DFT results

Within r2SCAN+rVV10, HBO (021) (space group No. 59) (remark: perhaps lowered by a distortion) is found to have a surface formation energy of 0.14 J m-2.

ordered KIn0.5Al0.5Sn2 (001) (space group No. 9) was studied in r2SCAN+rVV10 (remark: may be polar), where its surface formation energy equals 0.57 J m-2.